amorphous InGaZnO4, O atom (neighbours Ga at 1.84 Å (which has 4 O), Zn at 1.88 Å (4 O), In at 2.16 Å (6 O); 2.37 Å from the defect) at interstitial H (charge 0; as H on metal; nearest metals Zn at 2.0 Å, Ga at 2.3 Å, Ga at 2.5 Å, Zn at 2.6 Å and Zn at 2.7 Å) by HSE06 on r2SCAN geometries (remark: a learned potential made the glass; the structure isn't a minimum in HSE06; this form is never the stable one in HSE06) -> local s spin magnetization inside the PAW sphere 0.004 electrons, p-orbital spin population in the atom's PAW sphere 0.094 electrons
amorphous-phase Ga2O3, Ga atom (neighbours O at 1.84, 1.89, 1.95, 1.97 and 2.20 Å; nearest metal Ga at 2.74 Å; 4.44 Å from the defect) at an O vacancy (charge +1; the missing O was bonded to 3 Ga; nearest metals Ga at 1.7 Å, Ga at 1.9 Å, Ga at 2.1 Å, Ga at 3.0 Å and Ga at 3.5 Å) by LAK on r2SCAN geometries (remark: a learned potential made the glass; this form is never the stable one in HSE06) -> local s spin magnetization inside the PAW sphere 0.004 electrons, p-orbital spin population in the atom's PAW sphere 0.004 electrons, nd↑ − nd↓ in the atom's PAW sphere 0.001 electrons